Calculated properties

| Formula | System | Method | Remark | Result |
|---|---|---|---|---|
| reaction H2* → 2 H* on Al/Ni-terminated NiAl(110) precovered with 7.5 Cl per nm² | surface cell area 0.94 nm² | r2SCAN+rVV10//rev-vdW-DF2 | not checked against measurements | energy of reaction with all species adsorbed separately -0.49 eV |
| Si(110) with H termination away from the reaction site | reaction SbH3(g) → SbH2* + H* (dissociative adsorption) at two top atoms that surface each other across a trough (bare Si and bare Si), 1.25 nm² surface cell | RPBE//r2SCAN+rVV10 | not checked against measurements | ΔE_rxn from the separated reactants to the product -2.09 eV |
| the reaction Al(CH3CH(CH2)CH3)* → Al* + CH3CH(CH2)CH3* on Al/Ir-terminated IrAl(110) | - | RPBE//rev-vdW-DF2 | this method puts whole depositions too far uphill | energy of reaction with all species adsorbed separately 1.15 eV |
| the reaction AlBr2Cl* → AlBr2* + Cl* on Al-terminated Al3Ta(110) | - | optB88-vdW//rev-vdW-DF2 | this method puts whole depositions too far uphill | energy of reaction with all species adsorbed separately 0.42 eV |
| hydroxylated monoclinic ZrO2(-111), with 4.5 bridging OH per nm² | reaction O-[C3H9Si]* + Zr(NMe2)4 → O-Zr(NMe2)3* + [C3H9Si]NMe2 (Zr(NMe2)4 = tetrakis(dimethylamido)zirconium) at a full inhibitor layer of (dimethylamino)trimethylsilane (bound by SiMe3(NMe2) + H* → SiC3H9* + C2H7N; 3.0 per nm²), less one molecule per cell,, 1.33 nm² cell | optB88-vdW//r2SCAN+rVV10 | not checked against measurements | reaction energy from the separated reactants to the adsorbed products -0.39 eV; energy of the separated products relative to the separated reactants -0.44 eV |
| amorphous Al2O3 with 7.2×10¹⁴ OH/cm² | reaction [C5H7O2]* + MoCl5 → Cl* + [C5H7O2]MoCl4* at a full inhibitor layer of acetylacetone (enol) (bound by Hacac + OH* → C5H7O2* + H2O; 3.6 per nm²), less one molecule per cell,, 1.11 nm² supercell | optB88-vdW//r2SCAN+rVV10 | not checked against measurements; one patch of a glass that a learned potential made; the slab has a lower form | reaction energy from the separated reactants to the adsorbed products -0.19 eV |
| splitting of CHCHCHCHC* into CHCHCHC* + CH* on the mixed nitrogen/titanium-terminated TiN(100) surface | - | RPBE//rev-vdW-DF2 | not checked against measurements | energy of reaction with all species adsorbed separately 1.04 eV |
| reaction Ta((CH3)3CN)(N(CH3)2)(NH)* → Ta((CH3)3CN)(N(CH3)2)* + NH* on N-terminated ε-TaN(10-11) | - | r2SCAN+rVV10//rev-vdW-DF2 | this method puts whole depositions too far uphill | energy of reaction with all species adsorbed separately 0.16 eV |
| amorphous SiO2 with 4.1×10¹⁴ OH/cm² | reaction O-H* + Hf(NMe2)4 → O-Hf(NMe2)3* + HNMe2 (Hf(NMe2)4 = tetrakis(dimethylamido)hafnium) at a full inhibitor layer of 2,2,6,6-tetramethyl-3,5-heptanedione (enol) (bound by Hthd + OH* → C11H19O2* + H2O; 1.4 per nm²), 1.45 nm² supercell | ωB97M-V//r2SCAN+rVV10 | not checked against measurements; one patch of a glass that a learned potential made; the reference layer relaxed to a lower form; the slab has a lower form | reaction energy from the separated reactants to the adsorbed products -0.97 eV; energy of the separated products relative to the separated reactants -0.92 eV |
| the reaction SiH3Cl* → SiH3* + Cl* on Co/Si-terminated CoSi2(110) | - | r2SCAN+rVV10//rev-vdW-DF2 | not checked against measurements | energy of reaction with all species adsorbed separately -1.18 eV |
| reaction Ni(tmeda)Cl2* → Ni(CH3N(CH3)CH2CHN(CH3)CH3)Cl2* + H* on Si-terminated NiSi2(111) | tmeda: tetramethylethylenediamine | r2SCAN+rVV10//rev-vdW-DF2 | this method puts whole depositions too far uphill; may be bound too weakly, as this method favours another spin | energy of reaction with all species adsorbed separately 0.55 eV |
| amorphous Si2N2O with 1.7 NH2, 3.4 OH and 3.4 NH per nm² | reaction O-H* + HfCp(NMe2)3 → O-Hf(C5H5)(NMe2)2* + HNMe2 (HfCp(NMe2)3 = (cyclopentadienyl)tris(dimethylamido)hafnium), 1.18 nm² cell | HSE06-D3(BJ)//r2SCAN+rVV10 | not checked against measurements; its edge-sharing tetrahedra may be unusually reactive; one patch of a glass that a learned potential made; the slab has a lower form | reaction energy from the separated reactants to the adsorbed products -1.98 eV; energy of the separated products relative to the separated reactants -1.71 eV; ΔE_des (gaseous product) 0.28 eV |